Calculations on CsHBr4 in No. 12 with DFT (r2SCAN) yield a net magnetic moment μ of 0.00 μ_B/atom.
With DFT (r2SCAN), we obtain for A15 Nb3Sn in Pm-3n (remark: the magnetic order is undecided) a net magnetic moment μ of 0.13 μ_B/atom.
Calculations on Ba2PI in P-3m1 with r²SCAN+rVV10 yield a net magnetic moment μ of 0.00 μ_B/atom.
Calculations on TlLaO2 in R-3m with hybrid DFT (HSE06) yield a net magnetic moment μ of 0.00 μ_B/atom.
Calculations on (NO2)ClF6 in Cmmm with r²SCAN+rVV10 yield a net magnetic moment μ of 0.00 μ_B/atom.
Calculations on Ta2O5 in Cmmm with r²SCAN+rVV10 yield a net magnetic moment μ of 0.00 μ_B/atom.
Calculations on K2NaZn3P3 in No. 187 with DFT (r2SCAN) yield a net magnetic moment μ of 0.00 μ_B/atom.
Calculations on MgIn3AsTe4 in Cm with DFT (PBE) yield a net magnetic moment μ of 0.00 μ_B/atom.
Calculations on FeNiSb2 in No. 164 with DFT (r2SCAN) yield a net magnetic moment μ of 0.00 μ_B/atom.
With DFT (r2SCAN), we obtain for BeAs9 in No. 156 a net magnetic moment μ of 0.00 μ_B/atom.
Calculations on Ra2MgF6 in No. 139 with DFT (r2SCAN) yield a net magnetic moment μ of 0.00 μ_B/atom.
Calculations on RbNa2AuO2 in No. 58 with DFT (r2SCAN) yield a net magnetic moment μ of 0.00 μ_B/atom.